r2SCAN+rVV10 predicts that the reaction N-H* + AlMe3 → N-AlMe2* + CH4 (first ligand exchange) on GaN(10-10) passivated with one NH2 group per top-layer Ga and one H atom per top-layer N (simulation box cross-sectional area: 0.99 nm2) has a final-state Al–N bond length (new bond) of 1.84 Å.